| Crystal | Space group | Functional | Volume [A^3/atom] |
|---|---|---|---|
| magnesium cadmium telluride (MgCd3Te4) | P-43m, no. 215 | PBEsol | 34.1 |